formula, case, theory, remark, result
amorphous InGaO_x (In/Ga = 1/1), "In atom (bonded to 6 O at 2.07 to 2.22 Å), no defects, quench #3", r2SCAN meta-GGA, "such values missed their lab check, which had only other elements; a learned potential made the glass", C_Q(¹¹⁵In) 161 MHz; EFG asymmetry parameter η 0.68
am-InGaZnO₄, "In atom (bonded to 5 O; 3.19 Å from the defect) at an O vacancy holding one H (charge +1; as H on metal; the missing O was bonded to 1 In, 1 Ga and 1 Zn; nearest metals Zn at 2.0 Å, Ga at 2.0 Å, In at 2.5 Å, Ga at 2.7 Å and Ga at 3.1 Å)", LAK on r2SCAN geometries, "such values missed their lab check, which had only other elements; a learned potential made the glass", C_Q(¹¹⁵In) -214 MHz
amorphous phase of In-Ga-Zn-O with 10:1:1 cation stoichiometry, "In atom (bonded to 6 O; 3.84 Å from the defect) at an O vacancy holding one H (charge -1; as H on metal; the missing O was bonded to 4 In; nearest metals In at 2.2 Å, In at 2.2 Å, In at 2.2 Å, In at 2.3 Å and In at 3.6 Å)", HSE06 on r2SCAN geometries, "such values missed their lab check, which had only other elements; a learned potential made the glass; it may ionize in a larger cell; metals trap two of the electrons, and in HSE06 such forms are almost never as stable as charge +1", C_Q(¹¹⁵In) 165 MHz
amorphous In-Ga-Zn oxide (In:Ga:Zn = 3:1:1), "In atom (bonded to 5 O; 3.99 Å from the defect) at an O vacancy (charge 0; the missing O was bonded to 3 In; nearest metals In at 1.7 Å, In at 2.0 Å, In at 2.6 Å, Zn at 3.3 Å and In at 3.6 Å)", HSE06 on r2SCAN geometries, "such values missed their lab check, which had only other elements; a learned potential made the glass", C_Q(¹¹⁵In) 224 MHz
amorphous phase of In-Ga-Zn-O with 2:2:1 cation stoichiometry, "In atom (bonded to 5 O and 1 H; to 5 O without the defect; 2.22 Å from the defect) at interstitial H (charge -1; as H on metal; nearest metals In at 1.9 Å, In at 2.0 Å, In at 2.2 Å, Zn at 2.9 Å and Ga at 3.2 Å)", LAK on r2SCAN geometries, "such values missed their lab check, which had only other elements; a learned potential made the glass; usually not the lowest form at this charge; the sign means little, as η is near 1", C_Q(¹¹⁵In) -156 MHz
amorphous InGaO_x (In/Ga = 3/1), "In atom (bonded to 5 O at 2.07 to 2.29 Å), no defects, quench #4", LAK on r2SCAN geometries, "such values missed their lab check, which had only other elements; a learned potential made the glass", C_Q(¹¹⁵In) 135 MHz
amorphous phase of In-Ga-Zn-O with 2:1:1 cation stoichiometry, "In atom (bonded to 6 O; 3.97 Å from the defect) at an O vacancy (charge +2; the missing O was bonded to 3 In and 1 Zn; nearest metals In at 2.2 Å, In at 2.6 Å, Zn at 2.7 Å, In at 2.7 Å and In at 3.3 Å)", LAK on r2SCAN geometries, "such values missed their lab check, which had only other elements; a learned potential made the glass; includes a lasting rearrangement of the glass", C_Q(¹¹⁵In) -275 MHz
amorphous In-Zn oxide (In:Zn = 1:1), "In atom (bonded to 4 O at 1.99 to 2.21 Å), defect-free, quenched sample 1", HSE06 on r2SCAN geometries, "such values missed their lab check, which had only other elements; a learned potential made the glass", C_Q(¹¹⁵In) -474 MHz
amorphous phase of In-Ga-Zn-O with 3:1:2 cation stoichiometry, "In atom (neighbours O at 2.06, 2.08, 2.08, 2.19 and 2.52 Å; nearest metal In at 3.01 Å; 2.3 Å from the defect) at an O vacancy (charge +2; the missing O was bonded to 1 In and 3 Zn; nearest metals Zn at 2.2 Å, In at 2.3 Å, Zn at 2.5 Å, Zn at 2.5 Å and Zn at 3.4 Å)", LAK on r2SCAN geometries, "such values missed their lab check, which had only other elements; a learned potential made the glass", C_Q(¹¹⁵In) 356 MHz; EFG asymmetry parameter η 0.71
amorphous In2O3, "In atom (bonded to 7 O; 2.79 Å from the defect) at interstitial H (charge +1; as a hydroxyl; nearest metals In at 2.5 Å, In at 2.5 Å, In at 2.7 Å, In at 2.8 Å and In at 2.9 Å)", LAK on r2SCAN geometries, "such values missed their lab check, which had only other elements; a learned potential made the glass", C_Q(¹¹⁵In) -143 MHz
amorphous InZnO_x (In/Zn = 1/3), "In atom (bonded to 5 O; 3.42 Å from the defect) at interstitial H (charge -1; as H on metal; nearest metals Zn at 1.6 Å, Zn at 1.8 Å, Zn at 1.8 Å, Zn at 2.5 Å and Zn at 3.3 Å)", HSE06 on r2SCAN geometries, "such values missed their lab check, which had only other elements; a learned potential made the glass; usually not the lowest form at this charge; the sign means little, as η is near 1", C_Q(¹¹⁵In) -268 MHz
amorphous In-Zn oxide (In:Zn = 1:5), "In atom (neighbours O at 2.06, 2.08, 2.10, 2.16 and 2.18 Å; nearest metal Zn at 2.90 Å; 2.93 Å from the defect) at an O vacancy (charge +2; the missing O was bonded to 3 In; nearest metals In at 2.1 Å, In at 2.3 Å, In at 2.9 Å, Zn at 2.9 Å and Zn at 3.1 Å)", r2SCAN meta-GGA, "such values missed their lab check, which had only other elements; a learned potential made the glass; includes a lasting rearrangement of the glass", C_Q(¹¹⁵In) 315 MHz; EFG asymmetry parameter η 0.59
amorphous InZnO_x (In/Zn = 2/1), "In atom (bonded to 6 O; 3.16 Å from the defect) at interstitial H (charge +1; as a hydroxyl; nearest metals In at 2.6 Å, Zn at 2.6 Å, In at 2.7 Å, In at 3.1 Å and In at 3.2 Å)", HSE06 on r2SCAN geometries, "such values missed their lab check, which had only other elements; a learned potential made the glass; includes a lasting rearrangement of the glass; the sign means little, as η is near 1", C_Q(¹¹⁵In) -301 MHz
amorphous phase of In-Ga-Zn-O with 4:2:3 cation stoichiometry, "In atom (with a share of the trapped electrons; neighbours O at 2.06, 2.24 and 2.29 Å; H at 2.13 Å; nearest metal In at 2.75 Å; 1.7 Å from the defect) at an O vacancy holding one H (charge -1; as H on metal; the missing O was bonded to 3 In; nearest metals In at 1.7 Å, In at 2.1 Å, In at 2.3 Å, Ga at 3.0 Å and Zn at 3.1 Å)", LAK on r2SCAN geometries, "such values missed their lab check, which had only other elements; a learned potential made the glass; it may ionize in a larger cell; metals trap two of the electrons, and in HSE06 such forms are almost never as stable as charge +1", C_Q(¹¹⁵In) -320 MHz; EFG asymmetry parameter η 0.57
amorphous phase of In-Ga-Zn-O with 1:3:6 cation stoichiometry, "In atom (bonded to 5 O; to 6 O without the defect; 2.58 Å from the defect) at interstitial H (charge +1; as a hydroxyl; nearest metals Ga at 2.3 Å, Zn at 2.5 Å, In at 2.6 Å, In at 2.9 Å and Ga at 2.9 Å)", LAK on r2SCAN geometries, "such values missed their lab check, which had only other elements; a learned potential made the glass", C_Q(¹¹⁵In) 199 MHz
amorphous phase of In-Ga-Zn-O with 5:1:3 cation stoichiometry, "In atom (bonded to 5 O; 3.90 Å from the defect) at an O vacancy holding one H (charge +1; as H on metal; the missing O was bonded to 2 In and 1 Zn; nearest metals In at 2.1 Å, In at 2.1 Å, Zn at 2.2 Å, In at 3.2 Å and Zn at 3.2 Å)", LAK on r2SCAN geometries, "such values missed their lab check, which had only other elements; a learned potential made the glass", C_Q(¹¹⁵In) 174 MHz